gallium(III) phosphide [R-3m] was studied in GW (G0W0 from PBE), where its theoretical bandgap energy equals 1.28 eV. In the lab, GaP (zincblende, F-43m) shows a band gap of 2.25 eV (indirect). Within DFT (LDA), NaScF4 [R-3m] is found to have a theoretical bandgap energy of 6.06 eV. lithium calcium orthosilicate [I-42m] (at 10 GPa) was studied in HSE06@PBE, where its theoretical bandgap energy equals 7.89 eV. In4TeSe2S [P3m1] was studied in HSE06@PBE, where its theoretical bandgap energy equals 0.74 eV. ZrHf2S6 [R-3] (+2.25% biaxial strain in the (0001) plane, other dimensions held) was studied in PBE0@PBE, where its theoretical bandgap energy equals 2.60 eV. Within PW91, platinum diarsenide [Pa-3] is found to have a theoretical bandgap energy of 0.21 eV. In the lab, PtAs2 (Pa-3) shows a band gap of 0.55 eV. SnZr2HfS8 [C2/m] (on the lattice of HfTi2SnS8) was studied in hybrid DFT (HSE06), where its theoretical bandgap energy equals 0.19 eV. A freestanding sheet of germanium monoselenide (-1% biaxial strain in its plane) was studied in DFT (PBEsol), where its theoretical bandgap energy equals 0.71 eV. Within WC, AlB2-type holmium diboride (+2% biaxial strain in the (0001) plane) is found to have a theoretical bandgap energy of 0.00 eV. rhenium ditelluride [Pnma] was studied in DFT (LDA), where its theoretical bandgap energy equals 0.00 eV. MgH4O2Cl2 [C2/m] was studied in WC, where its theoretical bandgap energy equals 5.41 eV. Within HSE06@PBE, MgSiP2 [Pna21] is found to have a theoretical bandgap energy of 2.56 eV. Measurements on MgSiP2 (chalcopyrite, I-42d) find a band gap of 2.03 eV. Si3As4 [P-43m] (on the lattice of Ge3As4) was studied in PBE0, where its theoretical bandgap energy equals 1.87 eV. arsenolite (diarsenic trioxide) was studied in HSE06@PBE, where its theoretical bandgap energy equals 5.36 eV. Experiment gives it a band gap of 4.0 eV (senarmontite type). ordered Zr0.25Ti0.75O2 [C2/m] (at 3 GPa) was studied in r2SCANh, where its theoretical bandgap energy equals 3.24 eV. In2Ga3As5 [R3m] (on the lattice of In2Ga3Sb5) was studied in DFT (r2SCAN), where its theoretical bandgap energy equals 0.00 eV. Experimentally, Ga0.6In0.4As (alloy, F-43m) has a band gap of 0.9 eV (polycrystal, direct, n-type, extrapolated to 0 K, optical absorption).